DFT results

PBE0-D3(BJ) predicts that the gas-phase reaction SiCl3(SH) → SiCl3 + SH has a d_reactant(Si-S), leaving ligand of 2.105 Å, a Σ(Wiberg-Mayer bond orders) to the leaving ligand of 0.98, a k_rel (relaxed force constant) of the bond undergoing dissociation of 265 N/m, a Q_Bader(L), L = leaving ligand, reactant geometry of -0.64 e and a vertical electronic dissociation energy (unrelaxed fragments) of 373 kJ mol⁻¹.